DFT-HSE06 predicts that Cu2In2TeS3 in C2 has a net magnetization of 0.00 Bohr magnetons per atom. G0W0 from r2SCAN gives ordered AuCd0.75Zn0.25 in Pmma (start: r²SCAN) a G0W0 electron lifetime at 2 eV of 19.4 fs, an electron λ_inel (2 eV, G₀W₀) of 21.8 nm, a hot-hole lifetime at 2 eV (G0W0) of 14.2 fs, an inelastic mean free path (IMFP) of 2 eV holes from G₀W₀ of 16.4 nm and an electron λ_inel (5 eV, G₀W₀) of 4.2 nm. ensemble Monte Carlo (on r2SCAN's valleys corrected by HSE06, with an input set by hand) predicts that ordered Mg0.2Zn0.8O in I-4 (bands: hse06, direction: fastest, kelvin: 600, field: 100, length: 50, alpha: 0.27) (remark: with an input chosen by hand, still rising where the simulation ends) has a peak drift velocity vp of electrons at 600 K of 2.30 10⁷ cm/s. DFT-r2SCAN predicts that Mg4RhCu in P4/mcc has a formation energy per atom of -0.21 eV/atom. r2SCAN, from the Fermi surface gives PtAu3H in P3m1 a ⟨ωp⟩ of 7.84 eV. DFT-r2SCAN gives TmPdSn in Pnma (remark: 4f moments left out) a net magnetization of 0.00 Bohr magnetons per atom. r2SCAN with the gap of G0W0 from r2SCAN, with independent particles gives Sc3Pt2AuSnSb2 in P3m1 (gap: G0W0, wavelength: 365, period: 100, width: 30, height: 150) a n_film(365 nm) of 2.99 and a film extinction coefficient at 365 nm of 2.41. r2SCAN+rVV10, from the Fermi surface gives Zn3In in P6_3/mmc a ⟨ωp⟩ of 9.59 eV. DFT-r2SCAN predicts that the (1 0 0) surface plane of Hf11Zr7N24 in Amm2 (remark: may be polar) has a surface energy σ of 1.85 J m⁻². r2SCAN+rVV10 predicts that the (0001) surface of LaBiTe3 in R3m has a surface energy σ of 0.16 J m⁻². DFT-r2SCAN predicts that orthorhombic NiGe in Pnma has a λ⟨ω²⟩ of 96 meV² and a r2SCAN logarithmically averaged phonon energy ħω_log, with the spin-orbit coupling correction if any of 17.8 meV. DFT-HSE06 gives full-Heusler Ba2AuSb a calculated smallest direct gap of 1.34 eV. r2SCAN+rVV10 gives La3BiTe2 in P-3m1 a net magnetization of 0.00 Bohr magnetons per atom. r2SCAN+rVV10 predicts that LiIrSe2 in R-3m has a bulk elastic modulus of 66 GPa. DFT-HSE06 predicts that RbAg2TaTe4 in Pna2_1 has a calculated band gap Eg of 1.97 eV. vdW-DF-cx predicts that HfOBr2 in Immm has a ρ of 5.97 g/cm3 and a decomposition energy ΔEd (compound minus competing phases) of 175 meV/atom. DFT-r2SCAN gives BaIr4Si4 in I4/m a shear modulus μ of 62 GPa and a Young's modulus of 165 GPa. DFT-r2SCAN predicts that the (20-23) surface plane of TiBeGe in P6_3/mmc has a surface energy σ of 1.77 J m⁻². DFT-HSE06 predicts that Hf3TiSi4O16 in P-4m2 has a formation energy per atom of -3.19 eV/atom. DFT-r2SCAN gives hexagonal Pd2Ge in P-62m a net magnetization of 0.00 Bohr magnetons per atom. r2SCAN+rVV10 gives Cs4Cd3Te7 in Cm a net magnetization of 0.00 Bohr magnetons per atom. r2SCAN+U predicts that CaCrP2O7 in P-1 (remark: the crystal is unstable) has a −ΔE_rxn with H2O(s) of 0.57 eV per molecule. r2SCAN+U gives HfW3O8 in P3m1 (temperature: 300, grain: 50) a largest principal value of the r2SCAN+U BTE lattice thermal conductivity tensor at 300 K of 17.25 W/m·K, an average lattice thermal conductivity of the isotopically pure crystal at 300 K (BTE, r2SCAN+U) of 15.64 W/m·K, a four-phonon scattering fraction for heat-carrying modes at 300 K from the Boltzmann transport equation with r2SCAN+U of 2.5 %, a r2SCAN+U BTE phonon MFP at 50% thermal conductivity accumulation at 300 K of 100.0 nm, a BTE-calculated LTC along the a axis at 300 K using r2SCAN+U of 17.25 W/m·K and a lattice thermal conductivity along the b axis at 300 K (BTE, r2SCAN+U) of 17.25 W/m·K. DFT-HSE06 gives barium pyrocarbonate in C2/c a calculated smallest direct gap of 6.86 eV, a calculated fundamental gap including spin–orbit effects of 6.80 eV, a ρ of 2.86 g/cm3 and a decomposition energy ΔEd (compound minus competing phases) of 46 meV/atom.